{"formula": "isolated slab with 3 metal-atom layers built from bulk antipolar Pbca Hf0.5Zr0.5O2 in the (201) orientation", "case": "indices defined for lattice constants 10.0, 5.2, 5.1 Å, hafnium and zirconium occupying alternate planes, nothing adsorbed", "xc": "r2SCAN+rVV10", "remark": "not checked against measurements; the film left that phase as it relaxed, and what it became depends on the search", "mean d(M–O_2c) on the lower-E_vac face [Å]": 2.03, "average Bader charge of O bonded to 2 cations at the surface with the lower vacuum level [e]": -1.29, "mean d(M–O_3c) on the lower-E_vac face [Å]": 2.15, "average Bader charge of O bonded to 3 cations at the surface with the lower vacuum level [e]": -1.29}
{"formula": "slab model of the tetragonal HfO2 (112) surface (P42/nmc, free-standing, 8 cation layers)", "case": "Miller indices referred to a 3.6 × 3.6 × 5.2 Å cell, under +1.5% biaxial strain, clean surfaces", "xc": "r2SCAN+rVV10", "remark": "not checked against measurements; it may have no barrier to the lower form; only metastable", "mean d(M–O_2c) on the higher-E_vac face [Å]": 1.97, "mean net atomic charge from Bader analysis for oxygen bonded to 2 cations at the surface with the higher vacuum energy level [e]": -1.24, "mean d(M–O_3c) on the higher-E_vac face [Å]": 2.14, "mean net atomic charge from Bader analysis for oxygen bonded to 3 cations at the surface with the higher vacuum energy level [e]": -1.33}
{"formula": "a free-standing (111) film of 10 cation layers cut from polar orthorhombic (Pca21) ZrO2", "case": "polar axis c, bare", "xc": "r2SCAN+rVV10", "remark": "not checked against measurements", "⟨dM–O⟩ for μ_2-O at the positive polar surface [Å]": 2.01, "average q_Bader of O bound to 2 cations (P+ face) [e]": -1.27, "⟨dM–O⟩ for μ_3-O at the positive polar surface [Å]": 2.18, "average q_Bader of O bound to 3 cations (P+ face) [e]": -1.34, "⟨dM–O⟩ for μ_4-O at the positive polar surface [Å]": 2.23, "average q_Bader of O bound to 4 cations (P+ face) [e]": -1.37}
{"formula": "isolated Al2O3(001) slab of 3 cation layers built from the θ phase (C2/m)", "case": "indices based on a 11.8 × 2.9 × 5.6 Å unit cell, bare surfaces", "xc": "r2SCAN+rVV10", "remark": "not checked against measurements", "mean d(M–O_2c) on the lower-E_vac face [Å]": 1.76, "average Bader charge of O bonded to 2 cations at the surface with the lower vacuum level [e]": -1.64, "mean d(M–O_3c) on the lower-E_vac face [Å]": 1.89, "average Bader charge of O bonded to 3 cations at the surface with the lower vacuum level [e]": -1.65}